Computed values

Ba2TlSbO6 (space group P4/mmm) / DFT (LDA) (remark: doubtful: it includes the strain energy of another functional's geometry) / formation enthalpy -2.17 eV per atom
rhombohedral Pd2Se3 (space group R-3m) / DFT-HSE06 (remark: doubtful: it includes the strain energy of another functional's geometry) / formation enthalpy -0.25 eV per atom
monoclinic Nb3TaN4 (space group Cm) / MACE-MPA-0 (machine-learned potential) / formation enthalpy -0.99 eV per atom
orthorhombic Mg2Sr2SiGe (space group Pmc21) / PBEsol+D3(BJ) (remark: doubtful: it includes the strain energy of another functional's geometry) / formation enthalpy -0.59 eV per atom
monoclinic Cu2ScLaCa2Se6 (space group Pm) / DFT-PBEsol / formation enthalpy -1.47 eV per atom
hexagonal Al3Cu2PtSc3 (space group P-62m) / AM05 / formation enthalpy -0.64 eV per atom
Ba2PtAl (space group R3m) / DFT-PBEsol / formation enthalpy -0.59 eV per atom
tetragonal CdTl2GeS4 (space group I-42m) / DFT-PBEsol / formation enthalpy -0.45 eV per atom
monoclinic In2Ag2Cu4Pd (space group C2/m) / PET-OMat-S (machine-learned potential) / formation enthalpy -0.05 eV per atom
tetragonal Al10Ru2NbTaTi2 (space group I4/mmm) / GAM / formation enthalpy -0.33 eV per atom
monoclinic AuPTe2 (space group Pm) / rev-vdW-DF2 / formation enthalpy 0.17 eV per atom
orthorhombic Sn3HfO8 (space group C222) / DFT-PBEsol / formation enthalpy -2.18 eV per atom
VPd2Au (space group Cmcm) / DFT-HSE06 (remark: not the ground state; doubtful) / formation enthalpy -0.40 eV per atom
monoclinic Hg2PdK2Cl8 (space group C2/m) / PET-OMat-S (machine-learned potential) / formation enthalpy -1.20 eV per atom
monoclinic Ti3B2O (space group C2/m) / SevenNet-0 (machine-learned potential) / formation enthalpy -1.26 eV per atom
tetragonal Sn2PdNi9 (space group P4/mmm) / DFT-r2SCAN (remark: doubtful: it includes the strain energy of another functional's geometry) / formation enthalpy -0.05 eV per atom